Simulation summary

OFR2 gives Zr10MoW [P-1] (remark: doubtful: it includes the strain energy of another functional's geometry) a formation energy per atom of 0.0 eV atom⁻¹. hybrid DFT (HSE06) predicts that RuCo₂Si₄ [No. 166] has a formation energy per atom of -0.2 eV atom⁻¹. DFT (r2SCAN) predicts that Ag2CdGeS3Te [Cm] has a formation energy per atom of -0.4 eV atom⁻¹. DFT (PBEsol) gives Os₃Ge [No. 194] a formation energy per atom of 0.5 eV atom⁻¹. hybrid DFT (HSE06) predicts that Ti8LiPdZn2 [I4/mmm] (remark: doubtful: it includes the strain energy of another functional's geometry) has a formation energy per atom of -0.2 eV atom⁻¹. PET-OMAD-S (machine-learned potential) gives TiSn₂PtS₈ [No. 8] (remark: doubtful: it includes the strain energy of another functional's geometry) a formation energy per atom of -0.6 eV atom⁻¹. SevenNet-l3i5 (machine-learned potential) gives WMoRuNi [Pmm2] a formation energy per atom of 0.0 eV atom⁻¹. SevenNet-0 (machine-learned potential) predicts that BaSiP2O8 [C2/m] has a formation energy per atom of -2.6 eV atom⁻¹.